DFT results

* bare r-TiO2(110) (r = rutile), reaction Ti(tfac)* + Htfac(g) → Ti(tfac)2* + H* (on O) (tfac = trifluoroacetylacetonate) at a top Ti atom (originally bonded to 5 O), 1.15 nm² slab cell: r2SCAN+rVV10 (remark: not checked against measurements; a state may be metastable; sensitive to the slab's thickness) ligand uptake energy (negative = exothermic) -0.63 eV